Computed values

Calculations on NNbO2Sr in P4mm (+4.5% [100]/[001] shear strain) with DFT-r2SCAN yield an average nearest-neighbor distance ⟨dNN⟩ of 2.043 Å, a shortest N–neighbor distance in the first coordination shell of 1.799 Å and a longest N bond length in the first coordination shell of 1.799 Å.